First-principles data

## amorphous InGaZnO4 of low density (5.24 g/cm³), Ga atom (bonded to 4 O; 3.24 Å from the defect) at interstitial H (charge -1; as a hydroxyl; nearest metals In at 2.6 Å, Zn at 2.6 Å, Ga at 3.0 Å, Ga at 3.0 Å and Ga at 3.1 Å)
DFT-r2SCAN results
remark: not checked against measurements; a learned potential made the glass; metals trap two of the electrons, and in HSE06 such forms are almost never as stable as charge +1; without the cell's charged background, about 0.2 eV higher per unit of positive charge; with the core hole its sign may differ
Ga 1s XPS binding energy shift (initial-state approximation) referenced to the mean of all Ga sites in the defect-free film: -0.12 eV
defect-induced initial-state shift in the Ga 1s binding energy of the same atom: -0.12 eV